{"formula": "ordered Cd0.25Hg0.75Ge0.5Si0.5P2", "sg": "C2, monoclinic", "xc": "PET-OMAD-S (machine-learned potential)", "G_Hill [GPa]": 28.82, "E_VRH [GPa]": 76.50, "Poisson's ratio (Voigt–Reuss–Hill average)": 0.327, "polycrystalline longitudinal sound velocity [km/s]": 4.496, "transverse sound velocity vt of the polycrystalline aggregate [km/s]": 2.280, "ΘD (elastic) [K]": 272.4}
{"formula": "ordered Cd0.2Hg0.4Zn0.4Se", "sg": "R3m, rhombohedral", "case": "R3m ordering, 12% unlike pairs", "xc": "PET-MAD-S 1.6+D3(BJ) (machine-learned potential)", "G_Hill [GPa]": 17.95, "E_VRH [GPa]": 48.44, "stiffness matrix element C11 [GPa]": 78.61, "stiffness matrix element C12 [GPa]": 39.24, "stiffness matrix element C13 [GPa]": 37.64, "stiffness matrix element C33 [GPa]": 98.70}
{"formula": "PtAu3Pd3Al", "sg": "C2/c", "xc": "PET-OMat-S (machine-learned potential)", "G_Hill [GPa]": 37.73, "E_VRH [GPa]": 105.0, "Poisson's ratio (Voigt–Reuss–Hill average)": 0.391, "polycrystalline longitudinal sound velocity [km/s]": 3.792, "transverse sound velocity vt of the polycrystalline aggregate [km/s]": 1.606, "ΘD (elastic) [K]": 214.2}
{"formula": "CaCoNiSi2", "sg": "I-4m2, tetragonal", "xc": "r²SCAN", "G_Hill [GPa]": 68.67, "E_VRH [GPa]": 172.0, "stiffness matrix element C11 [GPa]": 207.1, "stiffness matrix element C12 [GPa]": 53.10, "stiffness matrix element C13 [GPa]": 84.62, "stiffness matrix element C33 [GPa]": 181.4}
{"formula": "Hf3RhFe2Al3", "sg": "P-62m, hexagonal", "xc": "MACE-MPA-0 (machine-learned potential)", "G_Hill [GPa]": 54.08, "E_VRH [GPa]": 142.4, "stiffness matrix element C11 [GPa]": 197.6, "stiffness matrix element C12 [GPa]": 86.26, "stiffness matrix element C13 [GPa]": 114.5, "stiffness matrix element C33 [GPa]": 146.4}
{"formula": "WCoPt6", "sg": "Fmmm, orthorhombic", "xc": "PET-OMat-S (machine-learned potential)", "G_Hill [GPa]": 91.61, "E_VRH [GPa]": 244.5, "Poisson's ratio (Voigt–Reuss–Hill average)": 0.334, "polycrystalline longitudinal sound velocity [km/s]": 4.345, "transverse sound velocity vt of the polycrystalline aggregate [km/s]": 2.168, "ΘD (elastic) [K]": 293.3}
{"formula": "Sc5Rh4Cu", "sg": "P4/mmm, tetragonal", "xc": "SevenNet-0 (machine-learned potential)", "G_Hill [GPa]": 21.08, "E_VRH [GPa]": 60.19, "stiffness matrix element C11 [GPa]": 163.8, "stiffness matrix element C12 [GPa]": 127.6, "stiffness matrix element C13 [GPa]": 125.9, "stiffness matrix element C33 [GPa]": 159.6}
{"formula": "Zn2AlNS2", "sg": "Cmc21, orthorhombic", "xc": "SevenNet-0+D3(BJ) (machine-learned potential)", "G_Hill [GPa]": 35.35, "E_VRH [GPa]": 94.10, "Poisson's ratio (Voigt–Reuss–Hill average)": 0.331, "polycrystalline longitudinal sound velocity [km/s]": 5.886, "transverse sound velocity vt of the polycrystalline aggregate [km/s]": 2.958, "ΘD (elastic) [K]": 390.6}
{"formula": "Ti6PdPt", "sg": "Pm-3, cubic", "xc": "EAM (force field)", "G_Hill [GPa]": 26.31, "E_VRH [GPa]": 73.86, "stiffness matrix element C11 [GPa]": 235.3, "stiffness matrix element C12 [GPa]": 73.94, "stiffness matrix element C44 [GPa]": 9.48, "Poisson's ratio (Voigt–Reuss–Hill average)": 0.404}
{"formula": "Ti3Pd4Si4", "sg": "Immm, orthorhombic", "xc": "PBEsol", "G_Hill [GPa]": 79.02, "E_VRH [GPa]": 206.7, "Poisson's ratio (Voigt–Reuss–Hill average)": 0.308, "polycrystalline longitudinal sound velocity [km/s]": 6.388, "transverse sound velocity vt of the polycrystalline aggregate [km/s]": 3.365, "ΘD (elastic) [K]": 456.8}
{"formula": "LiBa2CuAs2", "sg": "P-6m2, hexagonal", "xc": "PET-OMat-S (machine-learned potential)", "G_Hill [GPa]": 29.34, "E_VRH [GPa]": 71.92, "stiffness matrix element C11 [GPa]": 87.34, "stiffness matrix element C12 [GPa]": 23.29, "stiffness matrix element C13 [GPa]": 25.49, "stiffness matrix element C33 [GPa]": 71.44}
{"formula": "Sc4SnTe3", "sg": "Pm-3m, cubic", "xc": "MACE-MPA-0 (machine-learned potential)", "G_Hill [GPa]": 34.43, "E_VRH [GPa]": 86.16, "stiffness matrix element C11 [GPa]": 141.7, "stiffness matrix element C12 [GPa]": 15.77, "stiffness matrix element C44 [GPa]": 22.43, "Poisson's ratio (Voigt–Reuss–Hill average)": 0.251}